[WC] Na2GeI4 in I4/mmm, tetragonal: calculated VBM–CBM gap = 0.79 eV
[DFT-LDA] CuGeOS in P4/nmm (remark: doubtful: it includes the strain energy of another functional's geometry): ΔEf = -0.62 eV atom⁻¹
[TASK] 1T-HfS2 in P-3m1, -1% uniaxial strain along [0001]: me* = 0.63 m_0
[r²SCAN] Pd5AuC2 in C2, monoclinic: ΔEf = 0.24 eV atom⁻¹